DFT results

| compound | system | method | remark | result |
|---|---|---|---|---|
| Si(100)-(2×1), with one Cl on each dimer atom | etch step (*Si)GeCl3 + Cl(g) → *Si• + GeCl4(g) (Cl• breaking the last Ge-Si back bond, from the Ge side; once the site has reacted with 2 Cl2; Ge in place of the reacting Si atom), 1.18 nm² cell | transition-state theory on rev-vdW-DF2//r2SCAN+rVV10 | r2SCAN+rVV10 missed its lab check on barriers; a lower path may exist; includes the strain of a crowded layer; semilocal DFT tends to lower or remove radicals' barriers | log10 of the rate coefficient in s⁻¹ for crossing the activation barrier from the adsorbed state, 25 °C 7.4; log10 of the rate coefficient in s⁻¹ for crossing the activation barrier from the adsorbed state, 250 °C 9.5; log10 of the rate coefficient in s⁻¹ for crossing the activation barrier from the adsorbed state, 600 °C 10.6 |
| amorphous SiO₂ with 4.1×10¹⁴ OH/cm² | reaction O-H* + (O)2GaEt* → (O)3Ga* + C2H6 (later ligand exchange; following O-H* + GaEt3 → O-GaEt2* + C2H6 and then O-H* + O-GaEt2* → (O)2GaEt* + C2H6; the grafted Ga is bonded to two O of the surface), 1.45 nm² cell | transition-state theory on HSE06-D3(BJ)//r2SCAN+rVV10 | r2SCAN+rVV10 missed its lab check on barriers; may be largely strain; one patch of a glass that a learned potential made | base-10 logarithm of the barrier-crossing rate constant in s⁻¹ at 100 °C -12.1; base-10 logarithm of the barrier-crossing rate constant in s⁻¹ at 200 °C -7.0; base-10 logarithm of the barrier-crossing rate constant in s⁻¹ at 300 °C -3.6; base-10 logarithm of the barrier-crossing rate constant in s⁻¹ at 400 °C -1.2 |
| otherwise H-covered Si0.5Ge0.5(001)-2×1, strained to the lattice of Si (−2.0%) | reaction Ge2H6(g) → GeH3* + GeH3* (dissociative adsorption; GeH3 goes to the Si atom and GeH3 to the Ge atom) at the two atoms of one dimer (bare Si and bare Ge), 2.36 nm² cell | transition-state theory on rev-vdW-DF2//r2SCAN+rVV10 | r2SCAN+rVV10 missed its lab check on barriers; a lower path may exist; one random arrangement of the alloy | lg(k/s⁻¹), adsorbed state → TS, at 800 °C 9.0; lg(k/s⁻¹), adsorbed state → TS, at 1000 °C 9.5 |
| NH₂/NH-terminated β-Si₃N₄(101̄0) (4.5 NH₂/nm², 4.5 NH/nm²) | etch step (*N)3Si(NH2) + HF(g) + HF(g) → (*N)2SiF(NH2) + *NH + HF(g) (HF breaking the Si-N back bond, with a second HF as the proton's relay), 1.32 nm² cell | transition-state theory on HSE06-D3(BJ)//r2SCAN+rVV10 with a ωB97M-V cluster correction | r2SCAN+rVV10 missed its lab check on barriers; a higher saddle may lie on the way; a lower adsorbed state, with the proton already passed, may exist; a lower path may exist; a proton is already shared or passed in the adsorbed state; the saddle covers only a later part of the step | log₁₀[k(25 °C)/s⁻¹] for reaction from the adsorbed complex -21.0; log₁₀[k(250 °C)/s⁻¹] for reaction from the adsorbed complex -6.3; log₁₀[k(600 °C)/s⁻¹] for reaction from the adsorbed complex 1.6 |
| otherwise clean Ge(001)-2×1 | reaction H* + H* → H2(g) (recombinative desorption) at the two atoms of one dimer (Ge-H and Ge-H), 2.56 nm² cell | transition-state theory on HSE06-D3(BJ)//r2SCAN+rVV10 | r2SCAN+rVV10 missed its lab check on barriers; a higher saddle may lie on the way; other bonds change too; the surface rearranged as it relaxed | base-10 logarithm of the barrier-crossing rate constant in s⁻¹ at 300 °C -3.0; base-10 logarithm of the barrier-crossing rate constant in s⁻¹ at 400 °C -0.5; base-10 logarithm of the barrier-crossing rate constant in s⁻¹ at 500 °C 1.3 |